TiVSn2O8 (Immm)
functional: r2SCAN
remark: doubtful
hole mass (harmonic mean over directions): 3.053 m_e

tetragonal LuBaF5 (P4/mmm)
functional: LDA
hole mass (harmonic mean over directions): 2.536 m_e

trigonal W4Se5Te3 (P3m1)
functional: BEEF-vdW
hole mass (harmonic mean over directions): 0.772 m_e

HgZn3Te4 (Cm)
functional: PBEsol
hole mass (harmonic mean over directions): 0.150 m_e
shear modulus (Hill average): 20.31 GPa
Young's modulus (Hill average): 53.30 GPa
highest zone-centre vibration of the computed cell: 181.7 cm⁻¹
Poisson's ratio (Hill average): 0.312
longitudinal speed of sound in a polycrystal: 3.413 km/s

rhombohedral PbBaF6 (R-3)
functional: LAK
remark: doubtful
hole mass (harmonic mean over directions): 3.920 m_e

BaPb3F8 (Pm-3m)
functional: PBEsol
hole mass (harmonic mean over directions): 3.605 m_e
shear modulus (Hill average): 24.21 GPa
Young's modulus (Hill average): 65.35 GPa
elastic constant C11: 108.1 GPa
elastic constant C12: 54.38 GPa
elastic constant C44: 22.61 GPa

cubic HgSrKSb (F-43m)
functional: r2SCAN
hole mass (harmonic mean over directions): 0.338 m_e

orthorhombic AlGaPSb (I2_12_12_1)
functional: HLE17
hole mass (harmonic mean over directions): 0.206 m_e

RbLi2VO4 (I-42m)
functional: LDA+U
hole mass (harmonic mean over directions): 1.998 m_e

orthorhombic ZnMg2HgSeTe3 (Amm2)
functional: r2SCAN
hole mass (harmonic mean over directions): 0.311 m_e
highest zone-centre vibration of the computed cell: 282.2 cm⁻¹
energy of mixing from HgZn3SeTe3 and HgMg3SeTe3 in the Amm2 structure: 26.85 meV/atom

InGa5P3As3 (P3m1)
functional: r2SCAN
hole mass (harmonic mean over directions): 0.238 m_e

orthorhombic GaAl3PAsSb2 (Amm2)
functional: PBEsol
remark: doubtful: the gap is so narrow that the bands may be inverted
hole mass (harmonic mean over directions): 0.152 m_e

BaSrS2O8 (P-3m1)
functional: r²SCAN+D3(BJ)-ATM
remark: doubtful
hole mass (harmonic mean over directions): 2.799 m_e

tetragonal MgCaS2 (P4/mmm)
functional: LDA
hole mass (harmonic mean over directions): 0.431 m_e
shear modulus (Hill average): 48.59 GPa
Young's modulus (Hill average): 119.5 GPa
elastic constant C11: 136.3 GPa
elastic constant C12: 53.12 GPa

orthorhombic GaSc2YN4 (Cmmm)
functional: PBEsol
hole mass (harmonic mean over directions): 0.348 m_e
shear modulus (Hill average): 113.5 GPa
Young's modulus (Hill average): 285.2 GPa
Poisson's ratio (Hill average): 0.257
longitudinal speed of sound in a polycrystal: 7.957 km/s

rhombohedral AgK3C4N4 (R3c)
functional: r²SCAN+D3(BJ)-ATM
remark: doubtful
hole mass (harmonic mean over directions): 8.863 m_e

orthorhombic ZnBa3O4 (Cmmm)
functional: PBEsol+U
hole mass (harmonic mean over directions): 0.815 m_e

orthorhombic Ga2Al2P2AsSb (Pmm2)
functional: LDA
remark: doubtful
hole mass (harmonic mean over directions): 0.331 m_e

monoclinic Al4B2N4AsP (Cm)
functional: PBEsol
hole mass (harmonic mean over directions): 0.394 m_e
shear modulus (Hill average): 98.68 GPa
Young's modulus (Hill average): 249.2 GPa
Poisson's ratio (Hill average): 0.263
Vickers hardness (empirical estimate): 14.90 GPa

tetragonal K2AsOF5 (I4mm)
functional: MS-PBEl
remark: doubtful
hole mass (harmonic mean over directions): 5.025 m_e

NaLiCd2I6 (Cm)
functional: r2SCAN
remark: doubtful
hole mass (harmonic mean over directions): 0.782 m_e

rhombohedral Li2NaP (R3m)
functional: TASK
remark: doubtful
hole mass (harmonic mean over directions): 0.606 m_e

triclinic Ga3AlPAs2Sb (P1)
functional: PBEsol
hole mass (harmonic mean over directions): 0.127 m_e
shear modulus (Hill average): 40.33 GPa
Young's modulus (Hill average): 101.0 GPa
highest zone-centre vibration of the computed cell: 394.7 cm⁻¹
energy of mixing from Ga4PAs2Sb and Al4PAs2Sb in the I-4 structure: 2.970 meV/atom
Poisson's ratio (Hill average): 0.252

Al2Ga2Sb3P (Cmm2)
functional: r2SCAN
hole mass (harmonic mean over directions): 0.167 m_e
highest zone-centre vibration of the computed cell: 373.6 cm⁻¹
energy of mixing from Ga4Sb3P and Al4Sb3P in the P-43m structure: 3.584 meV/atom

hexagonal GaKO2 (P6_3/mmc)
functional: AK13
remark: doubtful
hole mass (harmonic mean over directions): 1.945 m_e

monoclinic MgGeO3 (C2/m)
functional: r2SCAN
remark: doubtful
hole mass (harmonic mean over directions): 2.939 m_e

tetragonal Ga4PAs2Sb (P-4m2)
functional: LDA
hole mass (harmonic mean over directions): 0.075 m_e
shear modulus (Hill average): 42.44 GPa
Young's modulus (Hill average): 106.9 GPa
elastic constant C11: 139.6 GPa
elastic constant C12: 28.99 GPa

monoclinic Ge6STe5 (C2/m)
functional: HSE06
remark: doubtful
hole mass (harmonic mean over directions): 0.027 m_e

Rb2ZnCl4 (I4/mmm)
functional: PBEsol
hole mass (harmonic mean over directions): 0.857 m_e
shear modulus (Hill average): 9.64 GPa
Young's modulus (Hill average): 25.28 GPa
elastic constant C11: 39.23 GPa
elastic constant C12: 9.70 GPa

trigonal Mg2Ag2Sr3P4 (P-3m1)
functional: optB88-vdW
hole mass (harmonic mean over directions): 0.138 m_e

tetragonal Al2BiLaO6 (I4mm)
functional: r2SCAN
remark: doubtful
hole mass (harmonic mean over directions): 1.128 m_e

orthorhombic Pb3GeSn2S2Se4 (Amm2)
functional: HLE17
hole mass (harmonic mean over directions): 0.283 m_e